First-principles data

r2SCAN+rVV10 run on MgMoN2(10-12) with a MnAl(001) overlayer (remark: this method failed a lab check: work of separation) finished: work of separation (WoS) = 3.23 J/m^2
r2SCAN+rVV10 run on Pnma Tl2BeF4(001) on P-4m2 CdZnTe2(100) [zincblende (110)] finished: work of separation (WoS) = 0.298 J/m^2, shortest interfacial contact distance = 2.28 Å, interfacial dipole = -0.819 eV
r2SCAN+rVV10 run on TiS2(0001) with a PbTi3O7(001) overlayer finished: work of separation (WoS) = 0.301 J/m^2, shortest interfacial contact distance = 2.74 Å, interfacial dipole = 0.0251 eV
r2SCAN+rVV10 run on Ca3BN3(110) with a Si2N2O(110) overlayer finished: work of separation (WoS) = 2.04 J/m^2, shortest interfacial contact distance = 1.72 Å, interfacial dipole = 2.28 eV